First-principles data

With PBE+U, we obtain for orthorhombic Rb3VSi2O7 [No. 63] a heat of formation of -2.7 eV per atom. With DFT-PBE, we obtain for cubic SrSnZrTiO6 [No. 216] a heat of formation of -2.7 eV per atom. With DFT-PBEsol, we obtain for hexagonal WRuCo6 [No. 187] a heat of formation of 0.0 eV per atom. Calculations on rhombohedral NaLiTa2O6 [No. 146] with MACE-MPA-0 (machine-learned potential) yield a heat of formation of -2.8 eV per atom.